When half-Heusler MgCuSb [F-43m] is calculated with hybrid DFT (HSE06), the formation energy is -0.4 eV per atom.
When Na2CuSb [Cmcm] is calculated with r²SCAN+rVV10, the formation energy is -0.4 eV per atom.
We ran DFT (r2SCAN) on GaAlSb2 [P-4m2] and found that its formation energy is -0.2 eV per atom.
When LuNaKF5 [Ama2, no. 40] is calculated with r²SCAN+rVV10, the formation energy is -3.7 eV per atom.
We ran r²SCAN+rVV10 on TaRb3O4 [Pnma, no. 62] and found that its formation energy is -2.4 eV per atom.
We ran hybrid DFT (HSE06) on MoNaO3F [Pnma, no. 62] and found that its formation energy is -2.2 eV per atom.
We ran DFT-PBEsol on CdBi2S4 [Fd-3m, no. 227] and found that its formation energy is -0.4 eV per atom.
We ran DFT (r2SCAN) on Ag2Mo3O9(SeO3) [P21/c] and found that its formation energy is -1.6 eV per atom.
We ran r²SCAN+rVV10 on zinc orthotellurate (Zn3TeO6) [R3, no. 146] and found that its formation energy is -1.5 eV per atom.
We ran DFT (r2SCAN) on Al2MgCa2 [Immm, no. 71] and found that its formation energy is -0.2 eV per atom.
When SnBiAgS3 [Cmc21, no. 36] is calculated with DFT (r2SCAN), the formation energy is -0.3 eV per atom.
When HfZnCu2Te4 [P-42m, no. 111] is calculated with DFT-PBE, the formation energy is -0.4 eV per atom.
We ran r²SCAN+rVV10 on Mn2MgAs2 [P-3m1, no. 164] and found that its formation energy is -0.5 eV per atom.
We ran r²SCAN+rVV10 on double perovskite cesium silver indium bromide [Fm-3m, no. 225] and found that its formation energy is -1.4 eV per atom.
When boron oxide-II is calculated with r²SCAN+rVV10, the formation energy is -2.6 eV per atom. In experiments on B2O3 (phase not stated), the formation enthalpy is -305.4 kcal/mol (298 K).
We ran DFT (r2SCAN) on SnTlF3 [R3m, no. 160] and found that its formation energy is -2.2 eV per atom.
When Lu7Y2Cu6 [I4/mmm] is calculated with DFT (r2SCAN), the formation energy is -0.2 eV per atom.
We ran rev-vdW-DF2 on lucabindiite (KAs4O6Cl) and found that its formation energy is -1.4 eV per atom.
We ran r²SCAN+rVV10 on lithium tetrasilicate (Li2Si4O9) [P2, no. 3] and found that its formation energy is -2.9 eV per atom.
When NaTaSi2O7·3H2O [P1, no. 1] (spin-unpolarized) is calculated with DFT (r2SCAN), the formation energy is -2.1 eV per atom.
When Al5CuHf2 [P4/mmm, no. 123] is calculated with DFT (r2SCAN), the formation energy is -0.4 eV per atom.
We ran DFT-PBE on AlCuZr2 [Fm-3m, no. 225] and found that its formation energy is -0.3 eV per atom.
When PbTl2Ca [P3121, no. 152] is calculated with DFT (r2SCAN), the formation energy is -0.3 eV per atom.
When Ca4NiCd [F-43m] is calculated with DFT (r2SCAN), the formation energy is -0.1 eV per atom.
We ran r²SCAN+rVV10 on thorium diantimonide (ThSb2) [I4/mmm, no. 139] and found that its formation energy is -0.9 eV per atom.
We ran r²SCAN+rVV10 on AuRbI2Br2 [P21/c, no. 14] and found that its formation energy is -0.8 eV per atom.
We ran r²SCAN+rVV10 on 1T-nickel ditelluride [P-3m1, no. 164] and found that its formation energy is -0.2 eV per atom. In experiments on it, the formation enthalpy is -21 kcal/mol (298 K).
When Al8CdAg [R3m, no. 160] is calculated with DFT (r2SCAN), the formation energy is 0.0 eV per atom.
We ran DFT-PBEsol on AuMg2Sr2 [Immm, no. 71] and found that its formation energy is -0.3 eV per atom.
When NbSeBr [R3m, no. 160] is calculated with r²SCAN+D4, the formation energy is -1.1 eV per atom.
When mercuric fluoride (HgF2) [P42/mnm, no. 136] is calculated with DFT (r2SCAN), the formation energy is -1.6 eV per atom. In the lab, HgF2 (Fm-3m) shows a formation enthalpy of -418 kJ/mol (298 K).
We ran DFT (r2SCAN) on CsAlH4 [I41/amd] and found that its formation energy is -0.3 eV per atom. In experiments on CsAlH4 (phase not stated), the formation enthalpy is -164.8 kJ/mol (single crystal).